Simulation summary

crystal & space group & functional & volume [Å³/atom] \\
\hline
ZrCdO$_3$ & R3c & AM05 & 13.0 \\